CoNiAs (F-43m, cubic)
functional: hybrid DFT (HSE06)
electronic density of states near the Fermi level (within about 0.2 eV): 0.373 states/eV per atom
⟨v_F⟩: 6.225 10⁵ m/s

Ag3Cl5 (C2/m), +1% uniaxial strain along [010]
functional: vdW-DF2
electronic density of states near the Fermi level (within about 0.2 eV): 0.391 states/eV per atom
ΔE vs. the undeformed cell: -0.082 meV atom⁻¹
longitudinal stress in uniaxial tension (+) or compression (−): 0.227 GPa

HfZr2Pt4As4 (I-42m)
functional: PET-OMAD-S (machine-learned potential)
remark: without LO-TO splitting
highest Γ-point phonon frequency: 236 cm^-1

Sc6LuGaO (F-43m, cubic), on the lattice of Y6LuGaO
functional: hybrid DFT (HSE06)
electronic density of states near the Fermi level (within about 0.2 eV): 0.506 states/eV per atom

TlPbI3 (Cmcm, orthorhombic), +3.6% biaxial strain in the (001) plane, other dimensions held
functional: DFT (r2SCAN)
calculated bandgap energy: 2.51 eV
experiment: unstrained TlPbI3 (Cmcm): band gap 2.3 eV (indirect)

MgCo4Zn3 (P4/mmm, tetragonal)
functional: DFT (r2SCAN)
remark: doubtful: the cell is unstable against strain in DFT
c11: 119.3 GPa
c12: 194.1 GPa
c13: 78.08 GPa
c33: 180.4 GPa
c44: 77.88 GPa

LuV4Cu3O12 (Im-3, cubic)
functional: DFT (PBEsol)
remark: doubtful
volume: 9.4 A^3/atom

TiNb4N5 (C2/m, monoclinic)
functional: WC
electronic density of states near the Fermi level (within about 0.2 eV): 0.429 states/eV per atom